At the ωB97M-V/C-PCM//B3LYP-D4 level, the aqueous cleavage of the Si-N bond of Si(OSi(OH)3)(OH)2-NHSiH3 (a cluster model of nitride with silica on it) by acid hydrolysis with H3O⁺ (3 further explicit waters, etchant at 1 mol/L, associative path) (remark: this method missed its lab check; ωB97M-V's Si-N barriers are far below those from measured etch rates) shows a Gibbs energy barrier at 25 °C (largest rise from the reactants or any minimum reached first) of 35.1 kJ/mol and a log10 of the Eyring rate per bond in s⁻¹ (25 °C, 1 mol/L of etchant) of 6.6. According to HSE06 on r2SCAN geometries, an O atom (bonded to 2 In and 1 Ga; to 3 In and 1 Ga without the defect; 2.47 Å from the defect) at an O vacancy (charge +2; the missing O was bonded to 2 In and 1 Zn; nearest metals In at 2.5 Å, In at 2.5 Å, Zn at 2.6 Å, Ga at 2.7 Å and Ga at 3.4 Å) in amorphous In-Ga-Zn oxide (In:Ga:Zn = 2:1:1) (remark: such values missed their lab check; a learned potential made the glass) has a quadrupole coupling C_Q of ¹⁷O of 4.70 MHz. At the HSE06 + Boltzmann transport with a constant mean free path level, SrAg5 (P6/mmm) (r2SCAN structure) (remark: the same calculation in r2SCAN missed its lab check) shows an apparent carrier density from the size of the mean Hall coefficient at 295 K of 3.48 ×10²² cm⁻³ and a Hall mobility at 295 K per nm of mean free path of 1.52 cm²/(V s). At the HSE level, N on O's site in amorphous In-Zn oxide (In:Zn = 1:1) (at an O site originally bonded to In at 2.10 Å, In at 2.14 Å, In at 2.17 Å, In at 2.18 Å) (remark: a learned potential made the glass; not checked against measurements, and a related check on crystals missed; one site in one model) shows a transition level above valence band (+1/-1) of 1.54 eV.